{"formula": "an isolated pair of neutral Ga and In atoms", "case": "lowest electronic state found", "xc": "scalar-relativistic r2SCAN", "HOMO energy at 1.3 Å [eV]": -5.73, "HOMO energy at 1.4 Å [eV]": -5.78, "HOMO energy at 1.5 Å [eV]": -5.57, "HOMO energy at 1.6 Å [eV]": -5.39, "HOMO energy at 1.8 Å [eV]": -5.06, "HOMO energy at 2 Å [eV]": -4.77}
{"formula": "single gas-phase pair of neutral V and Os atoms", "case": "lowest electronic state identified", "xc": "scalar-relativistic r2SCAN", "HOMO energy at 0.7 Å [eV]": -3.42, "HOMO energy at 0.8 Å [eV]": -3.09, "HOMO energy at 0.9 Å [eV]": -3.12, "HOMO energy at 1 Å [eV]": -3.20, "HOMO energy at 1.1 Å [eV]": -3.22, "HOMO energy at 1.2 Å [eV]": -3.17}
{"formula": "single gas-phase pair of neutral Te and Au atoms", "case": "lowest electronic state identified", "xc": "scalar-relativistic r2SCAN", "HOMO energy at 0.9 Å [eV]": -1.61, "HOMO energy at 1 Å [eV]": -2.60, "HOMO energy at 1.1 Å [eV]": -5.30, "HOMO energy at 1.2 Å [eV]": -6.07, "HOMO energy at 1.3 Å [eV]": -5.65, "HOMO energy at 1.4 Å [eV]": -5.38}
{"formula": "single gas-phase pair of neutral Pd and Ba atoms", "case": "lowest electronic state identified", "xc": "scalar-relativistic r2SCAN", "HOMO energy at 1.4 Å [eV]": -3.06, "HOMO energy at 1.5 Å [eV]": -3.04, "HOMO energy at 1.6 Å [eV]": -3.05, "HOMO energy at 1.8 Å [eV]": -3.12, "HOMO energy at 2 Å [eV]": -3.23, "HOMO energy at 2.2 Å [eV]": -3.32}
{"formula": "single gas-phase pair of neutral Be and Os atoms", "case": "lowest electronic state identified", "xc": "scalar-relativistic r2SCAN", "HOMO energy at 1.6 Å [eV]": -4.51, "HOMO energy at 1.8 Å [eV]": -4.32}
{"formula": "single gas-phase pair of neutral Zn and W atoms", "case": "lowest electronic state identified", "xc": "scalar-relativistic r2SCAN", "HOMO energy at 1.4 Å [eV]": -4.37, "HOMO energy at 1.5 Å [eV]": -4.13, "HOMO energy at 1.6 Å [eV]": -3.91, "HOMO energy at 1.8 Å [eV]": -4.13, "HOMO energy at 2 Å [eV]": -4.25, "HOMO energy at 2.2 Å [eV]": -4.33}
{"formula": "single gas-phase pair of neutral Kr and La atoms", "case": "lowest electronic state identified", "xc": "scalar-relativistic r2SCAN", "HOMO energy at 0.8 Å [eV]": -2.69, "HOMO energy at 0.9 Å [eV]": -2.57, "HOMO energy at 1 Å [eV]": -2.52, "HOMO energy at 1.1 Å [eV]": -2.60, "HOMO energy at 1.2 Å [eV]": -2.69, "HOMO energy at 1.3 Å [eV]": -2.43}
{"formula": "Fe–Fe pair (neutral atoms, isolated)", "case": "lowest electronic state identified", "xc": "scalar-relativistic r2SCAN", "HOMO energy at 0.6 Å [eV]": -4.61, "HOMO energy at 0.7 Å [eV]": -4.32, "HOMO energy at 0.8 Å [eV]": -4.45, "HOMO energy at 0.9 Å [eV]": -3.57, "HOMO energy at 1 Å [eV]": -3.63, "HOMO energy at 1.1 Å [eV]": -3.71}
{"formula": "single gas-phase pair of neutral Ne and Ga atoms", "case": "lowest electronic state identified", "xc": "scalar-relativistic r2SCAN", "HOMO energy at 1 Å [eV]": -2.95, "HOMO energy at 1.1 Å [eV]": -2.87, "HOMO energy at 1.2 Å [eV]": -2.83, "HOMO energy at 1.3 Å [eV]": -2.82, "HOMO energy at 1.4 Å [eV]": -2.83, "HOMO energy at 1.5 Å [eV]": -2.84}
{"formula": "single gas-phase pair of neutral Ca and Nb atoms", "case": "lowest electronic state identified", "xc": "scalar-relativistic r2SCAN", "HOMO energy at 2 Å [eV]": -3.51, "HOMO energy at 2.2 Å [eV]": -3.46, "HOMO energy at 2.4 Å [eV]": -3.47}
{"formula": "an isolated pair of neutral P and Au atoms", "case": "lowest electronic state found", "xc": "scalar-relativistic r2SCAN", "HOMO energy at 2 Å [eV]": -5.73}
{"formula": "single gas-phase pair of neutral Al and Ir atoms", "case": "lowest electronic state identified", "xc": "scalar-relativistic r2SCAN", "HOMO energy at 0.25 Å [eV]": -3.95, "HOMO energy at 0.3 Å [eV]": -3.00, "HOMO energy at 0.35 Å [eV]": -4.08, "HOMO energy at 0.4 Å [eV]": -3.44, "HOMO energy at 0.45 Å [eV]": -4.85, "HOMO energy at 0.5 Å [eV]": -5.00}
{"formula": "single gas-phase pair of neutral Ne and Br atoms", "case": "lowest electronic state identified", "xc": "scalar-relativistic r2SCAN", "HOMO energy at 1 Å [eV]": -3.43, "HOMO energy at 1.1 Å [eV]": -3.34, "HOMO energy at 1.2 Å [eV]": -3.32, "HOMO energy at 1.3 Å [eV]": -3.41, "HOMO energy at 1.4 Å [eV]": -3.74, "HOMO energy at 1.5 Å [eV]": -4.37}
{"formula": "single gas-phase pair of neutral Tc and Ir atoms", "case": "lowest electronic state identified", "xc": "scalar-relativistic r2SCAN", "HOMO energy at 0.8 Å [eV]": -3.84, "HOMO energy at 0.9 Å [eV]": -4.01, "HOMO energy at 1 Å [eV]": -4.32, "HOMO energy at 1.1 Å [eV]": -4.36, "HOMO energy at 1.2 Å [eV]": -3.26, "HOMO energy at 1.3 Å [eV]": -3.58}
{"formula": "an isolated pair of neutral Ar and Mn atoms", "case": "lowest electronic state found", "xc": "scalar-relativistic r2SCAN", "HOMO energy at 1.1 Å [eV]": -4.59, "HOMO energy at 1.2 Å [eV]": -3.74, "HOMO energy at 1.3 Å [eV]": -3.17, "HOMO energy at 1.4 Å [eV]": -2.77, "HOMO energy at 1.5 Å [eV]": -2.49, "HOMO energy at 1.6 Å [eV]": -3.49}
{"formula": "single gas-phase pair of neutral Sr and Bi atoms", "case": "lowest electronic state identified", "xc": "scalar-relativistic r2SCAN", "HOMO energy at 0.8 Å [eV]": -3.27, "HOMO energy at 0.9 Å [eV]": -3.00, "HOMO energy at 1 Å [eV]": -2.90, "HOMO energy at 1.1 Å [eV]": -2.80, "HOMO energy at 1.2 Å [eV]": -2.62, "HOMO energy at 1.3 Å [eV]": -2.36}
{"formula": "single gas-phase pair of neutral Li and Tl atoms", "case": "lowest electronic state identified", "xc": "scalar-relativistic r2SCAN", "HOMO energy at 0.125 Å [eV]": -5.59, "HOMO energy at 0.15 Å [eV]": -5.69, "HOMO energy at 0.2 Å [eV]": -5.75, "HOMO energy at 0.25 Å [eV]": -5.82, "HOMO energy at 0.3 Å [eV]": -6.02, "HOMO energy at 0.35 Å [eV]": -5.85}
{"formula": "an isolated pair of neutral Al and Bi atoms", "case": "lowest electronic state found", "xc": "scalar-relativistic r2SCAN", "HOMO energy at 0.6 Å [eV]": -2.97, "HOMO energy at 0.7 Å [eV]": -3.86, "HOMO energy at 0.8 Å [eV]": -7.10, "HOMO energy at 0.9 Å [eV]": -7.26, "HOMO energy at 1 Å [eV]": -7.22, "HOMO energy at 1.1 Å [eV]": -6.91}
{"formula": "single gas-phase pair of neutral Pd and Os atoms", "case": "lowest electronic state identified", "xc": "scalar-relativistic r2SCAN", "HOMO energy at 0.4 Å [eV]": -4.87, "HOMO energy at 0.45 Å [eV]": -4.19, "HOMO energy at 0.5 Å [eV]": -3.92, "HOMO energy at 0.6 Å [eV]": -4.73, "HOMO energy at 0.7 Å [eV]": -4.66, "HOMO energy at 0.8 Å [eV]": -4.38}
{"formula": "single gas-phase pair of neutral Zr and Re atoms", "case": "lowest electronic state identified", "xc": "scalar-relativistic r2SCAN", "HOMO energy at 0.35 Å [eV]": -4.06, "HOMO energy at 0.4 Å [eV]": -3.25, "HOMO energy at 0.45 Å [eV]": -1.28, "HOMO energy at 0.5 Å [eV]": -1.97, "HOMO energy at 0.6 Å [eV]": -2.13, "HOMO energy at 0.7 Å [eV]": -2.06}
{"formula": "single gas-phase pair of neutral Mg and Os atoms", "case": "lowest electronic state identified", "xc": "scalar-relativistic r2SCAN", "HOMO energy at 0.25 Å [eV]": -6.43, "HOMO energy at 0.3 Å [eV]": -6.51, "HOMO energy at 0.35 Å [eV]": -6.65, "HOMO energy at 0.4 Å [eV]": -6.73, "HOMO energy at 0.45 Å [eV]": -6.11, "HOMO energy at 0.5 Å [eV]": -5.99}
{"formula": "single gas-phase pair of neutral Hf and Bi atoms", "case": "lowest electronic state identified", "xc": "scalar-relativistic r2SCAN", "HOMO energy at 1 Å [eV]": -4.09, "HOMO energy at 1.1 Å [eV]": -4.94, "HOMO energy at 1.2 Å [eV]": -5.06, "HOMO energy at 1.3 Å [eV]": -4.79, "HOMO energy at 1.4 Å [eV]": -4.12, "HOMO energy at 1.5 Å [eV]": -4.43}
{"formula": "single gas-phase pair of neutral Ar and Zr atoms", "case": "lowest electronic state identified", "xc": "scalar-relativistic r2SCAN", "HOMO energy at 0.6 Å [eV]": -3.57, "HOMO energy at 0.7 Å [eV]": -3.62, "HOMO energy at 0.8 Å [eV]": -3.78, "HOMO energy at 0.9 Å [eV]": -3.87, "HOMO energy at 1 Å [eV]": -3.70, "HOMO energy at 1.1 Å [eV]": -3.89}
{"formula": "an isolated pair of neutral H and Mn atoms", "case": "lowest electronic state found", "xc": "scalar-relativistic r2SCAN", "HOMO energy at 0.25 Å [eV]": -4.67, "HOMO energy at 0.3 Å [eV]": -4.67, "HOMO energy at 0.35 Å [eV]": -4.70, "HOMO energy at 0.4 Å [eV]": -4.73, "HOMO energy at 0.45 Å [eV]": -4.76, "HOMO energy at 0.5 Å [eV]": -4.79}